Calculations on the SiI₂CH₃/Mo(110) adsorption system with optB88-vdW//rev-vdW-DF2 (remark: the same calculation in rev-vdW-DF2 missed its lab check) yield a formation energy relative to CH₄(g), SiH₄(g), HI(g) and H₂(g) of -2.84 eV.

With rev-vdW-DF2//r2SCAN+rVV10, we obtain for the reaction La* + TiCl4(g) → [1 Ti in La's place, with 1 Cl adsorbed]* + LaCl3(g) at a top La atom (originally bonded to 6 O) on bare h-La₂O₃(0001) slab (1.20 nm² cell) (remark: not checked against measurements) an energy of reaction for the conversion of -0.38 eV.

Calculations on a P atom occupying a S lattice site in 1T-HfS₂ with r2SCAN+rVV10 (remark: this charge state isn't settled) yield a Bader charge on P for defect charge state q = +3 of 0.17 e, a Bader charge on P for defect charge state q = 0 of -1.01 e and a Bader charge on P for defect charge state q = -1 of -1.28 e.

Calculations on CsCl-type AuZn (r2SCAN structure) with HSE06 hybrid DFT (remark: the lattice has imaginary phonons at 295 K in one or more functionals) yield a Fermi velocity averaged over the Fermi surface of 17.4 ×10⁵ m/s.

With scalar-relativistic Hartree-Fock, we obtain for an isolated pair of neutral K and Co atoms (lowest electronic state found, spin-unrestricted) (remark: unlike r2SCAN's) a net number of unpaired electrons at 1.2 Å of 2, a net number of unpaired electrons at 1.3 Å of 2, a net number of unpaired electrons at 1.4 Å of 2, a net number of unpaired electrons at 1.5 Å of 2, a net number of unpaired electrons at 2.2 Å of 4 and a net number of unpaired electrons at 2.4 Å of 4.

Calculations on an Al atom occupying a Si lattice site in ZrSiO₄ in #141 (in its lowest form at each charge) with DD-r2SCAN (remark: not checked against measurements) yield a relaxation volume for q = -1, EF at the VBM of 5.0 Å^3, a ΔV_rel (q = -1, EF = EC) of 0.7 Å^3, a dΔE_f/dε for (001) in-plane biaxial strain (positive in tension), q = -1, εF = 0 at the VBM of -30 meV/% and a strain sensitivity of the charged-state formation energy at the VBM, q = -1, uniaxial tensile stress along [100], signed per unit tensile strain of -14 meV/%.

Calculations on Sn-doped, O-deficient polar orthorhombic Pca2_1 HfO₂ with Sn on 6.25% of cation sites and uncompensated vacancies on 3.12% of O sites (stress-free, one quasi-random Hf30Sn2O62 cell, uniform polarization reversal through the tetragonal structure) with DFT (PBEsol) (remark: not checked against measurements; the tetragonal structure is distorted) yield an energy barrier for polarization reversal of 75.6 meV per formula unit, an energy of the switched state relative to the initial state, with the dopant sites unchanged of 56.6 meV per formula unit and a half the switched polarization along c of 45.8 μC/cm2.

With RPBE//rev-vdW-DF2, we obtain for the reaction Rh(CH2CHCHCH2)Cp(g) + 19/2 O2(g) → Rh(s) + 9 CO2(g) + 9/2 H2(g) + H2O(g) (remark: this method missed its lab check, putting depositions too far uphill) a reaction energy (electronic) of -38.46 eV, a ΔG at 200 °C with each gas at 1 bar of -40.98 eV, a ΔG at 300 °C with each gas at 1 bar of -41.40 eV and a ΔG at 400 °C with each gas at 1 bar of -41.84 eV.

Calculations on HF₂⁻-mediated Si–N bond breaking in the Si(OH)₃-NHSiF₃ cluster model of silicon nitride in water (3 further explicit waters, etchant at 1 mol/L, associative path) with r2SCAN-D4/SMD//B3LYP-D4 (remark: this method missed its lab check) yield a ΔG(separated reactants → reactant complex) at 25 °C of -3.9 kJ mol⁻¹, a Gibbs energy of activation for TS1 measured from the separated reactants (Si-F formation and H transfer, 25 °C) of 68.5 kJ mol⁻¹, a Gibbs free energy at 25 °C of adduct intermediate Int1 referenced to the infinitely separated reactants of 4.1 kJ mol⁻¹, a Gibbs free energy of TS2 (2 H transfers) relative to the separated reactants at 25 °C of 11.8 kJ mol⁻¹, a Gibbs free energy change from the separated reactants to the second intermediate, an adduct, at 25 °C of 3.2 kJ mol⁻¹ and a Gibbs free energy of TS3 (2 H transfers) relative to the separated reactants at 25 °C of 31.4 kJ mol⁻¹.

With HSE06 hybrid DFT, we obtain for a single N-for-Cl substitution in a free-standing monolayer of beta-ZrNCl (remark: not checked against measurements) a formation energy when neutral (from N2 gas and Cl2 gas) of 4.62 eV.

With r2SCAN meta-GGA, we obtain for the O-site N dopant in amorphous InGaZnO (In/Ga/Zn = 2/2/1) (at an O site originally bonded to In at 2.12 Å, Zn at 2.13 Å, In at 2.19 Å, In at 2.25 Å) (remark: a learned potential made the glass; not checked against measurements, and a related check on crystals missed; the RPA puts such levels lower in energy; one site in one model) a transition level (+/−) below Ec of 0.66 eV.

With CCSD(T)//ωB97X-D3(BJ), we obtain for gaseous RhI4 (name: rhodium tetraiodide) (remark: not checked against measurements; a ground state's spin is unsure) an adiabatic ionization potential with rearrangement of the cation of 8.68 eV and an adiabatic EA of 4.02 eV.

With r2SCAN ΔSCF on r2SCAN+rVV10 geometries, we obtain for an F atom (in HF, which has no bond to the surface; bonded to H; donating an H bond to F) of reacted XeF2 (split into Xe (with no bond to the surface), HF (with H from the slab, with no bond to the surface) and F (on Si)) on 4H-SiC(0001) surface with each topmost Si atom capped by one H atom (coverage 1.02 per nm²) (remark: not checked against measurements; other products may be lower) a F 1s BE shift (reference: F attached to Xe in XeF₂ vapor) of 0.11 eV, a F 1s XPS shift due to initial-state effects, relative to Xe-bound F in XeF₂ vapor of -0.76 eV and a final-state relaxation contribution to the F 1s chemical shift from fluorine bonded to xenon in the free XeF₂ molecule of 0.87 eV.

With LC-ωPBE-D3(BJ)/SMD//B3LYP-D4, we obtain for the aqueous-phase reaction of HF₂⁻ with Si(SiH₃)₂(OH)-SiH₃ (Si cluster model) that breaks the Si-Si bond (no further explicit waters, etchant at 1 mol/L, associative path) (remark: this method missed its lab check; with so few waters the separated reactants lie too high, so the etchant seems too reactive) a ΔG(separated reactants → reactant complex) at 25 °C of 8.0 kJ mol⁻¹, a Gibbs energy of activation for TS1 measured from the separated reactants (Si-F formation and H transfer, 25 °C) of 65.3 kJ mol⁻¹, a ΔGIM relative to the sum of the isolated reactants (adduct intermediate, T = 25 °C) of 29.6 kJ mol⁻¹, a free energy of the second transition state (Si–Si bond breaking, 2 hydrogen transfers) with respect to the isolated reactants at 25 °C of 86.5 kJ mol⁻¹ and a free energy of the product complex with respect to the isolated reactants at 25 °C of -86.8 kJ mol⁻¹.

Calculations on splitting of Ru(C₂H₅)F₄* into co-products RuF₄* and C₂H₅* on the (0001) face of ruthenium with harmonic transition-state theory on rev-vdW-DF2 (remark: this method missed its lab check on barriers; the saddle has no imaginary mode on a rigid slab; further bonds break past the saddle) yield a log10 of the rate constant of the forward reaction in s⁻¹ at 200 °C of 9.1, a log10 of the rate constant of the forward reaction in s⁻¹ at 300 °C of 9.7, a log10 of the rate constant of the forward reaction in s⁻¹ at 400 °C of 10.2 and a log10 of the reverse rate coefficient in s⁻¹ per surface site at 300 °C, for unit coverages of the reacting species of 8.4.

Calculations on the band of the rock of SiH3 bonded to Si (mixed with the motion of the slab's own bonds; 4 modes per cell) at the reacting site after the step Si2H6(g) → SiH3* + SiH3* (at the two atoms of one dimer (bare Si and bare Si)) on (001) face of silicon (2×1 structure, rest of the surface covered with H) (2.4 nm² cell) with DFT (PBEsol) (remark: not checked against measurements; the product may have lower forms) yield an out-of-plane IR intensity per cell of 0.6 km/mol.

With harmonic transition-state theory on optB88-vdW//rev-vdW-DF2, we obtain for the dissociation of adsorbed SiClI₃ into adsorbed SiI₃ and Cl on the Co/Si-terminated CoSi(100) surface (remark: the same calculation in rev-vdW-DF2 missed its lab check on barriers) a log10 of the reverse rate coefficient in s⁻¹ per surface site at 300 °C, for unit coverages of the reacting species of 1.8 and a log10 of the reaction probability per gas-surface collision at 300 °C of 0.0.

With PBEsol + Landauer transport, we obtain for Mo at the Σ11 STGB (boundary plane (113), tilt axis [11̄0]) in fcc Cu (substituting for Cu, 3.14 solute atoms per nm²) (remark: the same calculation in r2SCAN missed its lab check on pure metals' clean boundaries; what a magnetic solute adds depends strongly on the functional; the functionals differ on the solute's moment; may not be converged; its magnetic state is unsure) an excess specific resistance relative to the clean boundary of 0.895 fΩ m², a resistance–area product (RA) of 0.961 fΩ m², a mean probability of electron backscattering at the interface of 52.2 % and a conductance per area from the Landauer formula of 0.5431 ×10¹⁵ S/m².

Calculations on thermal ALD of RuAl on Al-terminated RuAl(100) from Ru(tmm)(CO)3, then AlH(CH3)2 (doses: 10 Pa for 2 s then 100 Pa for 10 s, with 5 s purges, tmm: trimethylenemethane) with a mean-field microkinetic model on r2SCAN+rVV10//rev-vdW-DF2 (worse than guessing on published processes) (remark: this model missed its lab check; growth from the precursor alone may be false; the model has no sink for the precursor's carbon, so any that stays limits growth; no growth of RuAl, with solid C favoured; that may be false, as this functional puts deposition too far uphill) yield a net growth per cycle (GPC) of Al at 200 °C of 0.00 atoms/nm² and a net growth per cycle (GPC) of Ru at 200 °C of 0.00 atoms/nm².

Calculations on one Kr atom in SiO₂ in a low-density amorphous state with transition-state theory on PBE0-D3(BJ) on r2SCAN+rVV10 geometries (remark: not checked against measurements; the glass is a bond-switching model; uncertain by an order of magnitude or more; a real film may be far more permeable) yield a common logarithm of the infinite-dilution permeability in mol m⁻¹ s⁻¹ Pa⁻¹ at T = 200 °C (median of 5 supercells) of -15.7, a common logarithm of the infinite-dilution permeability in mol m⁻¹ s⁻¹ Pa⁻¹ at T = 400 °C (median of 5 supercells) of -15.2 and a common logarithm of the infinite-dilution permeability in mol m⁻¹ s⁻¹ Pa⁻¹ at T = 900 °C (median of 5 supercells) of -14.6.

With r2SCAN+rVV10, we obtain for Hf₀.₅Zr₀.₅O₂ in the monoclinic P21/c phase with cation-site fractions of 6.25% Al and 3.12% Si and a compensating O-site vacancy fraction of 1.56% (stress-free, one quasi-random Zr15Hf14Al2SiO63 cell) (remark: not checked against measurements; the polar phase is strongly distorted) a relative energy with respect to the ferroelectric Pca2_1 phase of -25.3 meV per formula unit.

Calculations on the (2 1 3̄) face of WSi₂ (C11b structure, unreconstructed, vicinal to (110)) with DFT (PBEsol) (remark: not checked against measurements) yield a vacuum work function of 4.35 eV.

Calculations on a Si atom (bonded to 1 O at 1.65 Å and 3 Si at 2.35 to 2.37 Å; 4.1 Å from the defect's centre; 2.3 Å into the Si from the interface) at interstitial H (charge -1; 0.7 Å into the Si from the interface) in a stack of Si₄O₅N₂/Si(001) stack with HSE06 ΔSCF (remark: atoms' shifts narrowly missed their lab check; one small model of the interface; the frozen core made Si's shifts 12% too large in test molecules) yield a BE(Si 2p) − mean BE(Si 2p inside defect-free Si) of 0.26 eV.

Calculations on gaseous Si2H5Cl⁻ (doublet, anion of: chlorodisilane) with ωB97X-D3(BJ) yield a shortest Si–H bond of 1.498 angstrom, a longest Si–H bond length of 1.520 angstrom, a distance between the Si atoms of 2.381 angstrom and a bond distance d(Si–Cl) of 2.360 angstrom.